First-principles data

We ran r2SCAN+rVV10 on a free-standing (0001) film of 4 cation layers cut from hexagonal (P-3m1) La2O3 (Miller indices referred to a 3.9 × 3.9 × 6.1 Å cell, 2×2 surface cell, 7 H₂O adsorbed per 53 Å² cell on each surface) (remark: not checked against measurements; the film left that phase as it relaxed, and what it became depends on the search; the phase may yet survive in DFT) and found that its surface excess stress per side of the slab, parallel to the 7.86 Å cell axis (negative if compressive) is -2.04 N/m, its excess stress per surface transverse to the 7.86 Å cell edge (positive values tensile) is -1.69 N/m and its magnitude of the excess shear stress per face along the 7.86 Å cell edge is 0.08 N/m.

We ran PBEsol on two layers of pseudomorphic Nb on Ta(110) (remark: the added element's arrangement is assumed) and found that its work function φ is 4.6 eV.

We ran ωB97M-V//ωB97X-D3(BJ) on the gas-phase dissociative electron attachment e⁻ + CuH(vtms) → Cu(vtms)⁻ (as loosely held pieces) + H (vtms: vinyltrimethylsilane) (remark: not checked against measurements) and found that its reaction threshold energy from thermochemistry at 0 K is 2.60 eV.

When La5Ru3Al2 in I213 (r2SCAN structure) is calculated with r2SCAN + Boltzmann transport with a constant mean free path (remark: this method missed its lab check; the bands' parts of the mean Hall coefficient nearly cancel, so unequal scattering could change even its sign), the apparent Hall density at T = 295 K based on the magnitude of the average R_H is 3.96 ×10²² cm⁻³ and the Hall mobility at 295 K normalized to a 1 nm mean free path is 0.509 cm²/Vs.